| Compound | Space group | System | Functional | Surface energy [J/m2] |
|---|---|---|---|---|
| CdAlSbS | R3m | (01-18) surface | r²SCAN | 0.57 |
| (010) AlFe2 surface | C2/m | - | r²SCAN | 1.97 |